SiO2 (amorphous, surface OH: 4.1 nm⁻²), band of the antisymmetric deformation of CH3 bonded to C (3 modes per cell) at the reacting site before the step O-H* + (O)2Hf(NEtMe)2* → (O)3Hf(NEtMe)* + HNEtMe (earlier: Hf(NEtMe)4 binds at O-H and loses NEtMe as HNEtMe, then the grafted group loses NEtMe as HNEtMe to another O-H), A_cell = 1.5 nm²
functional: r²SCAN+rVV10
remark: such values missed their lab check in r2SCAN+rVV10; one small patch, and a learned potential made the glass
intensity-weighted band centre (harmonic): 1485 cm-1
ν̃_harm with H replaced by ²H: 1066 cm-1